Simulation summary

vdW-DF-cx run on Cu-Ni-Sn compound CuNi2Sn (P4/mmm) (remark: doubtful: it includes the strain energy of another functional's geometry) finished: mixing enthalpy with respect to Pm-3m Ni3Sn and Pm-3m Cu3Sn = -9.048 meV per atom